DFT results

crystal  system  functional  remark  activation barrier (from the start of the path) [eV]
amorphous HfO<sub>2</sub> film surface carrying 6.7 fluorine atoms per nm²  etch step HBr(g) → Br (on 1 Hf) + H (on 1 O) (HBr splitting its H-Br bond, starting over Hf and O), 1.19 nm² slab cell  r2SCAN+rVV10  not checked against measurements; no saddle was found; one patch of a glass that a learned potential made; the barrier from the intact adsorbed state is unknown; the surface is metastable, as it has a lower form  0.00